Calculated properties

## YSi [Cmcm], random distribution of silicon vacancies, 6.2 per 100 lattice sites, or 12% of the Si sites, begun with parallel moments, atoms at rest, averaged over directions
PBEsol + Kubo-Greenwood results
remark: relaxed without spin
residual resistivity ρ_↑ of the spin channel parallel to the initial magnetic moments: 270 μΩ-cm
spin-down residual resistivity (spin antiparallel to the initial moments): 270 μΩ-cm

## B1 TaC, Au substituting for Ta (Au$_\text{Ta}$)
RPBE results
remark: not checked against measurements
relaxation volume: 4.5 Å3
strain derivative of the formation energy under tensile biaxial strain in the (001) plane: -145 meV/%
strain derivative of the defect formation energy under uniaxial tension along [100]: -61 meV/%

## Co at the grain boundary of a Σ3 (112)[1$\bar{1}$0] symmetric tilt bicrystal of fcc Rh, substituting for Rh, 1.41 solute atoms per nm²
LDA + Landauer transport results
remark: the same calculation in r2SCAN missed its lab check on pure metals' clean boundaries; what a magnetic solute adds depends strongly on the functional; may not be converged
solute-induced increase in specific grain boundary resistance: 0.014 fΩ m²
areal resistance: 0.398 fΩ m²
mean electron reflectivity: 47.8 %
Landauer conductance per unit cross-sectional area: 1.201 ×10¹⁵ S/m²

## amorphous InGaZnO$_{4}$ with 6.9 OH groups/nm², surface O atom (bonded to Ga, and to Zr of the adsorbate; 0.4 Å below the adsorbate-free surface's top heavy atom) beside the adsorbed product of the step O-H* + O-Zr(NEtMe)3* → (O)2Zr(NEtMe)2* + HNEtMe (earlier: Zr(NEtMe)4 binds at O-H and loses NEtMe as HNEtMe), coverage 0.86 per nm²
PBEsol ΔSCF on r2SCAN+rVV10 geometries results
remark: its lab check passed, but had no case like this; one small patch, and a learned potential made the glass; the surface is metastable, as it has a lower form; the product may have lower forms
O 1s BE (vs. E$_{vac}$ of the adsorbate-free surface, one-point calibration to experiment): 534.58 eV
ΔBE(O 1s) vs. the substrate peak: -0.07 eV

## Ti(0001) (clean surface), surface Ti atom (bonded to H and 9 Ti, and to Si of the adsorbate; 0.1 Å above the adsorbate-free surface's top heavy atom) beside the adsorbed product of the step SiH4 → SiH3* + H*, coverage 0.84 per nm²
r2SCAN ΔSCF on r2SCAN+rVV10 geometries results
remark: its lab check passed, but had no case like this; the product may have lower forms
Ti 2p3/2 core-level binding energy relative to E$_{F}$ (calibrated against one experimental peak): 453.59 eV
ΔBE(Ti 2p3/2) vs. the substrate peak: -0.14 eV
initial-state Ti 2p3/2 chemical shift referenced to the substrate signal: -0.04 eV
final-state contribution to the Ti 2p3/2 core-level shift relative to the substrate peak: -0.10 eV

## InAs, W substituting for In (W$_\text{In}$), charge +1, 2 unpaired electrons
DFT (r2SCAN) results
off-center displacement of W: 0.01 angstrom

## amorphous indium-gallium oxide (1:5 In:Ga), O atom (bonded to 1 In and 2 Ga at 1.87 to 2.13 Å), defect-free, quenched sample 8
LAK on r2SCAN geometries results
remark: such values missed their lab check; a learned potential made the glass
NQCC C_Q for ¹⁷O: 4.96 MHz

## Si(110), with one F on each top Si atom, etch step (*Si)SiF3 + Cl(g) → *Si• + SiClF3(g) (Cl• breaking the last Si-Si back bond; once the site has reacted with 2 F2), 1.25 nm² cell
HSE06-D3(BJ)//r2SCAN+rVV10 results
remark: this method missed its lab check on barriers; a barrierless path may exist; semilocal DFT tends to lower or remove radicals' barriers
activation barrier relative to the adsorbed state: 0.48 eV
reverse barrier from the adsorbed products: 4.06 eV
effective barrier including desorption, defined as the largest rise from any state to a later state: 0.48 eV

## amorphous gallium-zinc oxide (1:2 Ga:Zn), O atom (bonded to 1 Ga and 2 Zn; 3.91 Å from the defect) at an O vacancy (charge 0; the missing O was bonded to 1 Ga and 3 Zn; nearest metals Ga at 1.4 Å, Zn at 2.0 Å, Zn at 2.4 Å, Zn at 2.5 Å and Ga at 3.4 Å)
DFT (r2SCAN) results
remark: not checked against measurements; a learned potential made the glass; includes a lasting rearrangement of the glass; with the core hole its sign may differ
initial-state O 1s core-level shift (CLS) from the mean O binding energy in the defect-free film: -0.27 eV
ΔE$_{B}$(O 1s, initial state) with respect to the same site in the defect-free cell: -0.23 eV

## SiHI2 adsorbed on Si-terminated tetragonal WSi2(112) precovered with 4.0 N(CH3)2 per nm², 1.24 nm² cell
optB88-vdW//rev-vdW-DF2 results
remark: the same calculation in rev-vdW-DF2 missed its lab check on clean surfaces; an adsorbed state may be short-lived
shift in adsorption energy vs. the clean surface (positive if weaker): 1.01 eV

## m-Hf$_{0.5}$Zr$_{0.5}$O$_{2}$ (001) slab in vacuum (P21/c, 6 cation layers), Hf and Zr in alternate planes, 2×1 cell, bare, doped with 2 Lu for Hf and 1 O vacancy per 53 Å² cell, dopants in the second cation layer at the face with the lower vacuum level before doping
one-shot HSE06 on r2SCAN+rVV10 orbitals and geometries results
remark: not checked against measurements
Lu dopant solution energy vs. bixbyite Lu$_{2}$O$_{3}$ taken in and monoclinic HfO$_{2}$ expelled: 0.459 eV per Lu

## H adsorbed as a single atom on Al$_{3}$Sc(111) with Al/Sc termination and 8.6 CH$_{3}$ units per nm² preadsorbed, 1.16 nm² cell
rev-vdW-DF2 results
net adsorbate charge (Bader partitioning of the electron density): -0.77 e
work function shift upon adsorption: 0.05 eV
top harmonic vibrational frequency of the adsorbed species: 1344 cm^-1

## wurtzite GaN [P63mc], Be on Ga's site next to a vacancy of Ga, net spin 2 μB at charge +2 and 1 μB at charge +1
hybrid DFT (HSE06) results
remark: the same atoms are lower as another defect; such values missed their lab check
E$_{rel}$ (q = +2, from the q = +1 geometry): 0.69 eV
S (q = +2, from the q = +1 geometry): 17
effective harmonic phonon energy of the q = +2 potential energy curve in the +2/+1 configuration coordinate diagram: 34 meV
E$_{rel}$ (q = +1, from the q = +2 geometry): 0.70 eV
S (q = +1, from the q = +2 geometry): 18
effective harmonic phonon energy of the q = +1 potential energy curve in the +2/+1 configuration coordinate diagram: 35 meV

## the reactant complex of the gas-phase ligand exchange ZrCl4 + Ga(CH3)3 → Zr(CH3)Cl3 + Ga(CH3)2Cl, singlet
PW6B95-D3(BJ)//ωB97X-D3(BJ) results
remark: not checked against measurements
enthalpy change from the free reactants at 298 K: -44.0 kJ/mol

## In-Ga-Zn oxide (amorphous, 3:2:1 metal atomic ratio), O atom (neighbours Ga at 1.84 Å (which has 5 O), In at 2.03 Å (5 O), In at 2.15 Å (6 O)), defect-free, quenched sample 4
HSE06 ΔSCF on r2SCAN geometries results
remark: not checked against measurements; a learned potential made the glass
O 1s core-level binding energy shift relative to the O average in the defect-free film: -0.14 eV

## one selenium atom on free-standing monolayer hexagonal BN with a 21.8° tilt boundary made of pentagons and heptagons, with N–N bonds, the relaxed defect's two sides differ, and one is called the upper
HSE06-D3(BJ) on r2SCAN+rVV10 geometries results
remark: barely checked against measurements
BE at the most stable site (vs. gas-phase atom, positive if bound): 1.24 eV
deepest-site energy referenced to an adatom on the defect-free sheet: -0.76 eV